orthorhombic GaIn4Sb5 (Imm2, No. 44) by r2SCAN meta-GGA (remark: without LO-TO splitting) -> highest optical phonon frequency at Γ 202 cm^-1
NbWSi2C4 (P3m1) by MACE-MPA-0 (machine-learned potential) (remark: without LO-TO splitting) -> highest optical phonon frequency at Γ 706 cm^-1
CuCd2GaS4 (I-4), on the lattice of CuHg2GaS4 by PET-OMAD-S (machine-learned potential) (remark: without LO-TO splitting) -> highest optical phonon frequency at Γ 331 cm^-1
Ca3AlO4F (I4/mcm) by GGA-PBEsol (remark: without LO-TO splitting) -> highest optical phonon frequency at Γ 777 cm^-1